Simulation summary

We ran RPBE on r2SCAN+rVV10 geometries on isolated Ni atom on a suspended pristine InSe monolayer (remark: not checked against measurements; a trap on the path costs more to leave) and found that its energy barrier for passing through the monolayer from the landing site is 0.87 eV.
We ran r2SCAN+rVV10 on a single Sn adatom on suspended graphene containing a triple vacancy (remark: not checked against measurements; leaving the opening costs more) and found that its energy barrier for passing through the monolayer from the landing site is 0.75 eV.
We ran r2SCAN+rVV10 on one Cu atom on a free-standing trigonal-prismatic (1H) WS₂ monolayer lacking one S atom in the upper face and the S atom directly beneath it (remark: not checked against measurements) and found that its energy barrier for passing through the monolayer from the landing site is 3.43 eV.
We ran RPBE on r2SCAN+rVV10 geometries on single Mn atom on S-deficient freestanding monolayer 1T-SnS₂, with a closest pair of S atoms removed from the top and bottom surfaces (remark: not checked against measurements) and found that its energy barrier for passing through the monolayer from the landing site is 1.35 eV.